First-principles data

[PBEsol] PbGeZrTiO6 [Pmm2, no. 25] (remark: doubtful): electron effective mass = 0.42 m₀
[GW (G0W0@PBE)] 3R-WS2 [R3m], at 1.5 GPa: computed bandgap energy = 1.18 eV [lab value: WS2 (3R, R3m) at ambient pressure: optical gap = 2.07 eV]